DFT results

GGA-PBEsol predicts that KNaCu2Se2 (potassium sodium copper selenide) (P-3m1) has a polycrystalline shear modulus in the Voigt-Reuss-Hill approximation of 24.52 GPa, a Hill-averaged Young's modulus of 61.68 GPa, an elastic stiffness constant C11 of 119.6 GPa, an elastic stiffness constant C12 of 48.55 GPa, an elastic stiffness constant C13 of 16.25 GPa and an elastic stiffness constant C33 of 43.03 GPa.
GGA-PBEsol gives AlInNAs (P3m1) an average DOS within approximately ±0.4 eV of the Fermi level of 0.106 states/eV per atom.
r²SCAN gives Sr2FeRuO6 (strontium iron ruthenium oxide) (Fm-3m) an E_form of -2.20 eV/atom.
GGA-PBEsol predicts that the Ti-Ta compound Ti3Ta (Pmmn) has an E_form of 0.07 eV/atom.
BEEF-vdW gives the Ni-Ru-Al compound NiRuAl3 (Cmmm) (1 + 1 superlattice) a volume per atom of 13.5 Å^3/atom.
HSE gives HfFeIr2Co2Al2 (P-4m2) an E_form of -0.87 eV/atom.
r²SCAN predicts that CrVMoTaC2 (Pm) (2 + 2 superlattice) has a volume per atom of 11.7 Å^3/atom.
GGA-PBEsol gives Cu2TlInSe4 (copper thallium indium selenide) (I-4) (1 + 1 superlattice) an E_form of -0.30 eV/atom.